First-principles data

crystal  space group  theory  E$_{form}$ [eV per atom]  measured
In2GaAlN4  Amm2  PET-OMat-S (machine-learned potential)  -0.41  -
AgGaTe$_2$  I4/mcm, No. 140  vdW-DF-cx  -0.03  AgGaTe2 (I-42d): formation enthalpy -140.2 kJ/mol